crystal & case & theory & remark & most stable charge state [e] \\
\hline
an extra Na atom in amorphous ZnSnO3 & Fermi level at mid-gap & r2SCAN+rVV10 on r2SCAN geometries & not checked against measurements; a learned potential made the glass & 1 \\